According to MS2, a freestanding sheet of ordered SnS₀.₅Se₁.₅ (remark: doubtful) has a conduction band minimum below the vacuum level of 4.99 eV.